{"formula": "α-MoB", "case": "(001) slab", "xc": "DFT-PBEsol", "E_surf [J/m^2]": 3.22}
{"formula": "4H-ZnS", "sg": "P63mc", "case": "(21-30) surface", "xc": "DFT-r2SCAN", "E_surf [J/m^2]": 0.56}
{"formula": "Hf2TaGe2", "sg": "P4/mbm", "case": "(221) slab", "xc": "DFT-r2SCAN", "E_surf [J/m^2]": 2.07}
{"formula": "Sr8Bi4H2O", "sg": "I4/mmm", "case": "(001) slab", "xc": "DFT-r2SCAN", "E_surf [J/m^2]": 0.39}
{"formula": "omega-RhCu2Al7", "case": "(112) slab", "xc": "DFT-r2SCAN", "E_surf [J/m^2]": 1.32}
{"formula": "Ruddlesden-Popper Sr3Mo2O7", "sg": "I4/mmm", "case": "(001) surface", "xc": "DFT-r2SCAN", "E_surf [J/m^2]": 0.84}
{"formula": "SrCu3As2", "sg": "C2/m", "case": "(111) surface", "xc": "DFT-r2SCAN", "E_surf [J/m^2]": 0.68}
{"formula": "YIr3P", "sg": "I4mm", "case": "(001) surface", "xc": "DFT-r2SCAN", "E_surf [J/m^2]": 2.14}
{"formula": "monoclinic Eu2SiO4", "case": "(011) slab", "xc": "DFT-r2SCAN", "E_surf [J/m^2]": 0.77}
{"formula": "In2SbAs", "sg": "P-4m2", "case": "(113) slab", "xc": "r2SCAN+rVV10", "E_surf [J/m^2]": 0.68}
{"formula": "Zn3Al2Te6", "sg": "C2", "case": "(101) slab", "xc": "r2SCAN+rVV10", "E_surf [J/m^2]": 0.51}
{"formula": "Cu2ZnSiTeSe3", "sg": "P1", "case": "(010) slab", "xc": "DFT-r2SCAN", "E_surf [J/m^2]": 0.38}
{"formula": "Hf3NbC2N2", "sg": "R-3m", "case": "(01-18) slab", "xc": "DFT-r2SCAN", "E_surf [J/m^2]": 1.72}
{"formula": "HfTiN", "sg": "Pmn21", "case": "(011) surface", "xc": "DFT-r2SCAN", "E_surf [J/m^2]": 2.42}
{"formula": "HfRuGa", "sg": "P-62m", "case": "(20-21) surface", "xc": "DFT-r2SCAN", "E_surf [J/m^2]": 2.25}
{"formula": "TiVO3", "sg": "R3c", "case": "(11-23) slab", "xc": "r2SCAN+U", "E_surf [J/m^2]": 1.57}
{"formula": "Y4BS3", "sg": "Cmmm", "case": "(010) surface", "xc": "DFT-r2SCAN", "E_surf [J/m^2]": 0.87}
{"formula": "KCuZrTe3", "sg": "Cmcm", "case": "(011) surface", "xc": "DFT-r2SCAN", "E_surf [J/m^2]": 0.27}
{"formula": "Sc2PdAl", "sg": "Fm-3m", "case": "(111) surface", "xc": "DFT-r2SCAN", "E_surf [J/m^2]": 1.35}
{"formula": "RbCd4P3", "sg": "P4/mmm", "case": "(001) slab", "xc": "r2SCAN+rVV10", "remark": "may be polar", "E_surf [J/m^2]": 0.75}
{"formula": "LaAg10Al2", "sg": "Fmmm", "case": "(011) slab", "xc": "DFT-r2SCAN", "E_surf [J/m^2]": 0.98}
{"formula": "NbSbO5", "sg": "C2/c", "case": "(110) slab", "xc": "DFT-r2SCAN", "E_surf [J/m^2]": 0.90}
{"formula": "orthorhombic AgInS2", "case": "(100) slab", "xc": "DFT-r2SCAN", "E_surf [J/m^2]": 0.44}
{"formula": "SrCaP2", "sg": "P-62m", "case": "(11-21) slab", "xc": "DFT-r2SCAN", "remark": "may be polar", "E_surf [J/m^2]": 0.90}